formula & system & functional & remark & result \\
\hline
pristine CoSi2(111) terminated by a complete Si–Co–Si triple layer & surface Co atom (bonded to 7 Si, and to W of the adsorbate; 0.7 Å below the adsorbate-free surface's top heavy atom) beside intact adsorbed WOCl4, 0.91 nm⁻² coverage & r2SCAN on r2SCAN+rVV10 geometries & partly dissociated, with a bond stretched by over 18%; at best metastable, as a reacted form is lower & initial-state Bader charge of Co (no core hole) -1.21 e; Bader charge on core-ionised Co, counting the hole's positive charge -0.90 e \\
Co(0001) (clean surface) & surface Co atom (bonded to 9 Co, and to C and O of the adsorbate; 0.1 Å above the adsorbate-free surface's top heavy atom) beside intact adsorbed butanal, 1.19 nm⁻² coverage & r2SCAN on r2SCAN+rVV10 geometries & - & initial-state Bader charge of Co (no core hole) 0.11 e; Bader charge on core-ionised Co, counting the hole's positive charge 0.00 e; on-site spin magnetic moment μ_s of Co (ground state, no core hole) 1.49 μB; Co atomic spin moment (core-hole state) 0.29 μB \\